crystal & space group & case & method & remark & highest zone-center phonon frequency [cm⁻¹] \\
\hline
S1 Se1 Te2 Zr2 & P3m1 & pressurized to 1 GPa & rVV10 & without LO-TO splitting & 278 \\
CaCdAsH & P63mc & - & r2SCAN & without LO-TO splitting & 1359 \\